pristine TiN(100), reaction MoO2Cl2 → MoO2Cl* + Cl* at a full inhibitor layer of thiophene (bound by thiophene → C4H3S* + ½ H2; 3.9 per nm²), less one molecule per cell,, cell footprint 1.78 nm²
functional: r2SCAN+rVV10
remark: the inhibitors move aside, over an unknown barrier
Mo–Cl distance between the reacting atoms in the transition state: 4.12 Å
Mo–Ti distance between the reacting atoms in the transition state: 2.97 Å
Cl–Ti distance between the reacting atoms in the transition state: 3.01 Å

bare Pt(111) slab, reaction MoCl5 → MoCl4* + Cl* at a full inhibitor layer of 3-hexyne (bound by hexyne → C6H9* + ½ H2; 3.0 per nm²), cell footprint 1.67 nm²
functional: r2SCAN+rVV10
remark: a surface atom is drawn up, over an unknown barrier; an unconfirmed saddle
Mo–Cl distance between the reacting atoms in the transition state: 2.37 Å
Mo–Pt distance between the reacting atoms in the transition state: 2.95 Å
Cl–Pt distance between the reacting atoms in the transition state: 3.30 Å

bare Ru(0001) slab, reaction MoO2Cl2 → MoO2Cl* + Cl* at a full inhibitor layer of (dimethylamino)trimethylsilane (bound by SiMe3(NMe2) → SiC5H14N* + ½ H2; 1.9 per nm²), cell footprint 1.57 nm²
functional: r2SCAN+rVV10
remark: the inhibitors move aside, over an unknown barrier
Mo–Cl distance between the reacting atoms in the transition state: 2.79 Å
Mo–Ru distance between the reacting atoms in the transition state: 2.56 Å
Cl–Ru distance between the reacting atoms in the transition state: 2.56 Å

bare W(110) slab, reaction MoOCl4 → MoOCl3* + Cl* at a full inhibitor layer of acetic acid (bound by AcOH → C2H3O2* + ½ H2; 7.4 per nm²), less one molecule per cell,, cell footprint 1.48 nm²
functional: r2SCAN+rVV10
remark: the inhibitors move aside, over an unknown barrier
Mo–Cl distance between the reacting atoms in the transition state: 2.95 Å
Cl–W distance between the reacting atoms in the transition state: 2.51 Å

bare Mo(110) slab, reaction MoO2Cl2 → MoO2Cl* + Cl* at a full inhibitor layer of HCOOH (bound by HCOOH → CHO2* + ½ H2; 7.2 per nm²), less one molecule per cell,, cell footprint 1.54 nm²
functional: r2SCAN+rVV10
min of the two reacting Mo-Cl distances at the TS: 2.44 Å
larger reactive Mo-Cl separation at the transition state: 2.63 Å